Computed values

[DFT (r2SCAN)] Si (#227), 30° Shockley partial dislocation with an Mg interstitial, Burgers vector 1/6⟨112⟩, line along ⟨110⟩, glide plane (111), core structure: glide set, with its core atoms paired along the line, one defect per 15.4 Å of line: d_NN(Mg), bulk, q = +2 = 2.5 Å, net charge on the magnesium atom from Löwdin population analysis, for the bulk defect with total charge +2 = 1.61 e